When MnNiRh₁₄ [P4/mmm] is calculated with DFT (r2SCAN), the number of electrons in occupied 3d states per Mn atom is 5.5, the band center ε_3d − EF of occupied Mn states is -2.98 eV, the number of electrons in occupied 3d states per Ni atom is 8.7, the band center ε_3d − EF of occupied Ni states is -2.12 eV, the number of electrons in occupied 4d states per Rh atom is 8.2 and the band center ε_4d − EF of occupied Rh states is -3.04 eV.

When BaTeS₂O₈ [C2/m] is calculated with DFT (r2SCAN), the number of electrons in occupied 5p states per Ba atom is 6.0, the occupied Ba 5p band center relative to the valence band maximum is -12.58 eV, the number of electrons in occupied 5s states per Te atom is 1.9, the occupied Te 5s band center relative to the valence band maximum is -9.70 eV, the number of electrons in occupied 5p states per Te atom is 2.9 and the occupied Te 5p band center relative to the valence band maximum is -2.25 eV.

When Ca₂La₄Sb₃O₂ [I4/mmm] is calculated with r²SCAN+rVV10, the number of electrons in occupied 5p states per Sb atom is 4.1, the band center ε_5p − EF of occupied Sb states is -2.53 eV, the number of electrons in occupied 2p states per O atom is 4.8 and the band center ε_2p − EF of occupied O states is -5.14 eV.

We ran DFT (r2SCAN) on Mg₂Au₄Zn₃ [C2/m] and found that its number of electrons in occupied 5d states per Au atom is 9.8, its band center ε_5d − EF of occupied Au states is -5.19 eV, its number of electrons in occupied 3d states per Zn atom is 10 and its band center ε_3d − EF of occupied Zn states is -7.86 eV.

When La2PdSn2 [C2/m] is calculated with DFT (r2SCAN), the number of electrons in occupied 5d states per La atom is 2.1, the band center ε_5d − EF of occupied La states is -2.04 eV, the number of electrons in occupied 4f states per La atom is 0.1, the band center ε_4f − EF of occupied La states is -1.52 eV, the number of electrons in occupied 4d states per Pd atom is 9.3 and the band center ε_4d − EF of occupied Pd states is -3.08 eV.

When Ti3RhN [Pm-3m] is calculated with DFT (r2SCAN), the number of electrons in occupied 3d states per Ti atom is 2.7, the band center ε_3d − EF of occupied Ti states is -2.06 eV, the number of electrons in occupied 4d states per Rh atom is 8.3, the band center ε_4d − EF of occupied Rh states is -2.50 eV, the number of electrons in occupied 2p states per N atom is 4.2 and the band center ε_2p − EF of occupied N states is -5.45 eV.

We ran r²SCAN+U on SrFeTeO6 [C2] and found that its number of electrons in occupied 3d states per Fe atom is 5.6, its occupied Fe 3d band center relative to the valence band maximum is -5.81 eV, its number of electrons in occupied 5s states per Te atom is 0.7, its occupied Te 5s band center relative to the valence band maximum is -9.52 eV, its number of electrons in occupied 5p states per Te atom is 1.2 and its occupied Te 5p band center relative to the valence band maximum is -5.49 eV.

We ran DFT (r2SCAN) on Na₃Y₂AcS₆ [C2/m] and found that its number of electrons in occupied 4d states per Y atom is 1.7, its number of electrons in occupied 6d states per Ac atom is 1.8, its number of electrons in occupied 5f states per Ac atom is 0.5, its occupied Ac 5f band center relative to the valence band maximum is -2.18 eV, its number of electrons in occupied 3p states per S atom is 4.9 and its occupied S 3p band center relative to the valence band maximum is -1.27 eV.

When Cd(OH)Cl (cadmium hydroxychloride) [P6₃mc] is calculated with r²SCAN+rVV10, the number of electrons in occupied 3p states per Cl atom is 5.7 and the occupied Cl 3p band center relative to the valence band maximum is -1.43 eV.

When Sr₂AuZn₄Al₃ [P4̄m2] is calculated with DFT (r2SCAN), the number of electrons in occupied 5d states per Au atom is 9.7, the band center ε_5d − EF of occupied Au states is -4.77 eV, the number of electrons in occupied 3d states per Zn atom is 10, the band center ε_3d − EF of occupied Zn states is -7.49 eV, the number of electrons in occupied 3p states per Al atom is 3.2 and the band center ε_3p − EF of occupied Al states is -2.30 eV.

When Pb₃RuO₇ [Cmmm] is calculated with DFT (r2SCAN), the number of electrons in occupied 6s states per Pb atom is 1.4, the band center ε_6s − EF of occupied Pb states is -7.28 eV, the number of electrons in occupied 6p states per Pb atom is 0.9, the band center ε_6p − EF of occupied Pb states is -4.60 eV, the number of electrons in occupied 4d states per Ru atom is 5.7 and the band center ε_4d − EF of occupied Ru states is -4.47 eV.

When BaPtPuO₆ [P3̄1c] is calculated with DFT (r2SCAN), the number of electrons in occupied 5f states per Pu atom is 4.8, the occupied Pu 5f band center relative to the valence band maximum is -1.96 eV, the number of electrons in occupied 2p states per O atom is 4.7 and the occupied O 2p band center relative to the valence band maximum is -3.30 eV.

We ran DFT (r2SCAN) on Tm₂MgGe₂ [P4/mbm] and found that its number of electrons in occupied 5d states per Tm atom is 2.3, its band center ε_5d − EF of occupied Tm states is -2.33 eV, its number of electrons in occupied 4s states per Ge atom is 1.3, its band center ε_4s − EF of occupied Ge states is -8.99 eV, its number of electrons in occupied 4p states per Ge atom is 3.3 and its band center ε_4p − EF of occupied Ge states is -2.86 eV.

We ran DFT (r2SCAN) on cubic rubidium borohydride [F4̄3m] and found that its number of electrons in occupied 4p states per Rb atom is 6.0, its occupied Rb 4p band center relative to the valence band maximum is -8.02 eV, its number of electrons in occupied 2p states per B atom is 2.9, its occupied B 2p band center relative to the valence band maximum is -0.35 eV, its number of electrons in occupied 1s states per H atom is 1.0 and its occupied H 1s band center relative to the valence band maximum is -1.53 eV.

When CeCr₂Al₂₀ [Fd3̄m] is calculated with DFT (r2SCAN), the number of electrons in occupied 5d states per Ce atom is 2.9, the band center ε_5d − EF of occupied Ce states is -3.08 eV, the number of electrons in occupied 4f states per Ce atom is 1.2, the band center ε_4f − EF of occupied Ce states is -0.51 eV, the number of electrons in occupied 3d states per Cr atom is 5.6 and the band center ε_3d − EF of occupied Cr states is -2.24 eV.

When SrYCuTe₂S [Cmcm] is calculated with r²SCAN+rVV10, the number of electrons in occupied 4d states per Y atom is 2.0, the number of electrons in occupied 3d states per Cu atom is 9.8, the occupied Cu 3d band center relative to the valence band maximum is -2.19 eV, the number of electrons in occupied 5s states per Te atom is 1.8, the occupied Te 5s band center relative to the valence band maximum is -10.92 eV and the number of electrons in occupied 5p states per Te atom is 4.9.

When AlPS₄ (aluminum thiophosphate) [P1̄] is calculated with r²SCAN+rVV10, the number of electrons in occupied 3p states per Al atom is 1.7, the number of electrons in occupied 3p states per P atom is 2.8, the number of electrons in occupied 3p states per S atom is 4.5 and the occupied S 3p band center relative to the valence band maximum is -2.59 eV.

We ran r²SCAN+rVV10 on NaMgTeI [P3m1] and found that its number of electrons in occupied 5s states per Te atom is 1.8, its occupied Te 5s band center relative to the valence band maximum is -9.69 eV, its number of electrons in occupied 5p states per Te atom is 5.3, its occupied Te 5p band center relative to the valence band maximum is -1.13 eV, its number of electrons in occupied 5p states per I atom is 5.7 and its occupied I 5p band center relative to the valence band maximum is -1.70 eV.

When YGaGe [Cc] is calculated with DFT (r2SCAN), the number of electrons in occupied 4d states per Y atom is 2.2, the band center ε_4d − EF of occupied Y states is -2.79 eV, the number of electrons in occupied 4s states per Ga atom is 1.0, the band center ε_4s − EF of occupied Ga states is -7.99 eV, the number of electrons in occupied 4p states per Ga atom is 2.2 and the band center ε_4p − EF of occupied Ga states is -4.21 eV.

When La₄InN [Cmcm] is calculated with DFT (r2SCAN), the number of electrons in occupied 5p states per In atom is 2.2, the band center ε_5p − EF of occupied In states is -1.29 eV, the number of electrons in occupied 2p states per N atom is 3.8 and the band center ε_2p − EF of occupied N states is -3.26 eV.

When NiPdS₄ [C2/c] is calculated with r²SCAN+rVV10, the number of electrons in occupied 3d states per Ni atom is 8.7, the band center ε_3d − EF of occupied Ni states is -2.14 eV, the number of electrons in occupied 4d states per Pd atom is 8.9, the band center ε_4d − EF of occupied Pd states is -3.48 eV, the number of electrons in occupied 3p states per S atom is 4.3 and the band center ε_3p − EF of occupied S states is -4.71 eV.

We ran DFT (r2SCAN) on Ag4Au8In [Pmm2] and found that its number of electrons in occupied 5p states per In atom is 2.3 and its band center ε_5p − EF of occupied In states is -3.39 eV.

We ran r²SCAN+rVV10 on FrKPo2 [P-6m2] and found that its number of electrons in occupied 3p states per K atom is 6.0, its occupied K 3p band center relative to the valence band maximum is -14.16 eV, its number of electrons in occupied 6p states per Po atom is 4.7 and its occupied Po 6p band center relative to the valence band maximum is -1.30 eV.

We ran r²SCAN+U on CeU₂O₆ [Immm] and found that its number of electrons in occupied 5d states per Ce atom is 1.3, its band center ε_5d − EF of occupied Ce states is -4.92 eV, its number of electrons in occupied 4f states per Ce atom is 0.9, its band center ε_4f − EF of occupied Ce states is -1.97 eV, its number of electrons in occupied 6d states per U atom is 1.4 and its band center ε_6d − EF of occupied U states is -5.16 eV.